Computed values

compound; symmetry; system; functional; average DOS within approximately ±0.4 eV of the Fermi level [states/eV per atom]
Ca3AuAl3Ge2; P31m; aluminum-site lead (PbAl), 1 out of 9; r²SCAN; 0.210